Calculated properties

When F substituting for O in a TiN(001)/monoclinic HfO2(010)/TiN(001) stack (4.4 Å from the electrode's outer plane at interface 1, in the monoclinic HfO2, at a site bonded to 3 Hf, 9.4×10¹³ per cm²) is calculated with LAK (remark: one site in one model; includes another atom's leaving its site), the Bader charge transfer from defect to electrode, in electrons gained by the electrode is 0.53 and the Q_Bader(F) is -0.82 e.

When interstitial H in an amorphous HfO2 stack with W(110) electrodes on both sides and 6.2 extra O per nm² (1.2 Å from the electrode's outer plane at interface 1, 8.8×10¹³ per cm²) is calculated with GGA-PBEsol (remark: one site in one model), the Bader charge transfer from defect to electrode, in electrons gained by the electrode is -0.28 and the Q_Bader(H) is -0.37 e.

We ran r²SCAN on the F_O substitution in the TaN(001)/amorphous SiO2/TaN(001) sandwich containing 4.0 extra O per nm² (2.5 Å from the electrode's outer plane at interface 1, at a site bonded to 1 Si + 1 Ta, 8.0×10¹³ per cm²) (remark: one site in one model) and found that its Bader charge transfer from defect to electrode, in electrons gained by the electrode is 0.51, its shortest interatomic distance from the F atom to a bonded neighbor, Si is 1.62 Å and its Q_Bader(F) is -0.88 e.

When F at the position of one O atom in amorphous ZrO2 between Pt(111) electrodes (2.4 Å from the electrode's outer plane at interface 1, at a site bonded to 1 Pt + 3 Zr, 9.9×10¹³ per cm²) is calculated with HSE (remark: one site in one model; run without spin), the Bader charge transfer from defect to electrode, in electrons gained by the electrode is 0.37 and the Q_Bader(F) is -0.81 e.

We ran HSE on the N_O substitution in the TiN(001)/amorphous ZrO2/TiN(001) sandwich containing 5.2 extra O per nm² (2.0 Å from the electrode's outer plane at interface 1, at a site bonded to 1 Ti + 2 Zr, 8.6×10¹³ per cm²) (remark: one site in one model) and found that its Bader charge transfer from defect to electrode, in electrons gained by the electrode is -0.22 and its Q_Bader(N) is -1.49 e.

We ran GGA-PBEsol on interstitial O in a stack of amorphous HfO2 between TaN(001) electrodes with 4.8 more O per nm² (2.2 Å from the electrode's outer plane at interface 1, 8.0×10¹³ per cm²) (remark: one site in one model) and found that its Bader charge transfer from defect to electrode, in electrons gained by the electrode is -1.02 and its Q_Bader(O) is -1.19 e.

When N replacing O in the TaN(001) / a-Al2O3 / TaN(001) stack (2.1 Å from the electrode's outer plane at interface 1, at a site bonded to 2 Al + 1 Ta, 8.0×10¹³ per cm²) is calculated with LAK (remark: one site in one model), the Bader charge transfer from defect to electrode, in electrons gained by the electrode is -0.49 and the Q_Bader(N) is -2.19 e.

We ran GGA-PBEsol on interstitial Cl in a stack of amorphous Al2O3 between Mo(110) electrodes with 6.2 more O per nm² (2.2 Å from the electrode's outer plane at interface 1, 8.9×10¹³ per cm²) (remark: one site in one model; includes another atom's leaving its site) and found that its Bader charge transfer from defect to electrode, in electrons gained by the electrode is -0.36 and its Q_Bader(Cl) is -0.82 e.